First-principles data

Compound, Space group, Case, Theory, Result
AlPa3, I4/mmm, -, r2SCAN+rVV10, net magnetization 0.00 μB per atom
β-Ga2O3, C2/m, Bi on Ga's site, the study of a defect in HSE06 (on r2SCAN's structures), "donor level below the CBM (HSE06) 2.15 eV; HSE06 trap depth of the deepest defect level, relative to the nearest band edge 2.03 eV"
Zn3CdSe4, P-43m, point defect As(Se), "the study of a defect (r2SCAN, against HSE06's band edges, with one trapped carrier's self-interaction removed)", defect formation energy at mid-gap under the most favorable growth conditions 0.72 eV
Au2Sc, I4/mmm, (110) surface, r²SCAN, WF 4.25 eV